Simulation summary

Formula  Space group  Case  Functional  Result
NaLiBeGeSe4  I-4  -  MACE-MPA-0+D3(BJ) (machine-learned potential)  elastic constant C44 24.81 GPa; highest phonon frequency at q = 0 for the cell used in the calculation 497.3 cm^-1; Poisson's ratio (Hill) 0.333; longitudinal wave speed c_L in a polycrystal 3.807 km s⁻¹; transverse elastic wave velocity in the polycrystal 1.905 km s⁻¹; Debye temperature from elastic wave velocities 226.8 K
C15 YCo2  -  Hf_Y, 1 in every 8 substituted  DFT (LDA)  mean density of states in a window of roughly ±0.4 eV centred on E_F 1.373 states/eV per atom; spin polarisation in the vicinity of the Fermi level -39.81 %; total spin moment m_s of the cell 11.03 μB; maximum local spin moment 0.830 μB